First-principles data

compound  method  remark  result
the reaction NH2N* → NH2* + N* on Ir(111)  optB88-vdW//rev-vdW-DF2  the same calculation in rev-vdW-DF2 missed its lab check  activation barrier from the adsorbed reactant 0.57 eV
Mo(CH2CHCH2)2(a) → Mo(CH2CHCH2)(a) + CH2CHCH2(a) on the molybdenum (110) surface  optB88-vdW//rev-vdW-DF2  the same calculation in rev-vdW-DF2 missed its lab check  activation barrier from the adsorbed reactant 0.89 eV
reaction Al(MeCp)(CH3)2* → Al(MeCp)(CH3)* + CH3* on Al/Sc-terminated Al3Sc(111)  optB88-vdW//rev-vdW-DF2  the same calculation in rev-vdW-DF2 missed its lab check  activation barrier from the adsorbed reactant 0.49 eV; energy of the transition state relative to the gas-phase reactant -1.11 eV
bromine transfer from adsorbed SiBrCl2 to the Si-terminated (10-11) surface of hexagonal MoSi2 to form adsorbed SiCl2  optB88-vdW//rev-vdW-DF2  the same calculation in rev-vdW-DF2 missed its lab check; the surface itself rearranges  activation barrier from the adsorbed reactant 0.14 eV
dissociation of adsorbed CHCO into adsorbed CHC and O on Ru(10-11)  r2SCAN+rVV10//rev-vdW-DF2  the same calculation in rev-vdW-DF2 missed its lab check  activation barrier from the adsorbed reactant 0.88 eV
the reaction MoO2Cl* → MoOCl* + O* on Mo/N-terminated β-Mo2N(001)  r2SCAN+rVV10//rev-vdW-DF2  the same calculation in rev-vdW-DF2 missed its lab check  activation barrier from the adsorbed reactant 0.94 eV
dissociation of adsorbed CH3CH2CH2CH2 into adsorbed CH3CH2CH2CH and H on W(110)  RPBE//rev-vdW-DF2  -  activation barrier from the adsorbed reactant 0.48 eV
H atom transfer from adsorbed CH3CHNCH3 to the Al-terminated θ-CuAl2(001) surface, leaving CH3CNCH3*  rev-vdW-DF2  this method missed its lab check  activation barrier from the adsorbed reactant 1.13 eV; energy of the transition state relative to the gas-phase reactant -1.03 eV
CO_ad → C_ad + O_ad on Ni/Si-terminated NiSi(111)  rev-vdW-DF2  this method missed its lab check  activation barrier from the adsorbed reactant 0.95 eV; energy of the transition state relative to the gas-phase reactant -0.06 eV
the reaction TaCl5* → TaCl4* + Cl* on Si-terminated TaSi2(10-12)  r2SCAN+rVV10//rev-vdW-DF2  the same calculation in rev-vdW-DF2 missed its lab check  activation barrier from the adsorbed reactant 0.27 eV; energy of the transition state relative to the gas-phase reactant -1.59 eV
HCO* dissociation to CH* + O* on Si-terminated IrSi(011) (cell axes ordered b < a < c)  optB88-vdW//rev-vdW-DF2  the same calculation in rev-vdW-DF2 missed its lab check  activation barrier from the adsorbed reactant 1.15 eV
Co(CH2CHCH2)(CO)* → Co(CO)* + CH2CHCH2* on Al/Co-terminated CoAl(110)  RPBE//rev-vdW-DF2  a structure isn't fully relaxed  activation barrier from the adsorbed reactant 0.52 eV